DFT results

With DFT-HSE06, we obtain for Cr on In's site in zinc-blende InP [F-43m] (neutral, 3 unpaired electrons) (remark: its small supercell probably lowers the symmetry; rough, as its electronic state depends on the k-points; rough, as an atom is too loosely held to be harmonic) a spring constant along the Cr–P axis for each of the 4 nearest P atoms of 5.2 eV/Å².